When LaPt5 [P6/mmm] is calculated with DFT (PBEsol), the formation energy from the elements is -0.72 eV per atom. We ran DFT (PBEsol) on the manganese molybdenum sulfide MnMoS3 [P2_1/m] (remark: not the ground state) and found that its formation energy from the elements is -0.75 eV per atom. We ran DFT (PBEsol) on GeHf2Si [C2/m] and found that its formation energy from the elements is -0.54 eV per atom. We ran DFT (PBE) on the barium strontium ruthenium oxide BaSrRu2O6 [Fm-3m] (remark: doubtful: it includes the strain energy of another functional's geometry) and found that its formation energy from the elements is -1.73 eV per atom. We ran r2SCAN meta-GGA on the strontium zirconium niobium oxide Sr2ZrNbO6 [P4/mmm] (remark: doubtful: it includes the strain energy of another functional's geometry) and found that its formation energy from the elements is -3.29 eV per atom. When a sheet of NbSeTe is calculated with r2SCAN meta-GGA (remark: doubtful: it includes the strain energy of another functional's geometry), the formation energy from the elements is -0.69 eV per atom. When sulvanite-type copper tantalum sulfide [P-43m] is calculated with DFT (PBEsol), the formation energy from the elements is -0.63 eV per atom. We ran DFT (PBE) on intermetallic Ni2MnTl [Fm-3m] and found that its formation energy from the elements is 0.15 eV per atom.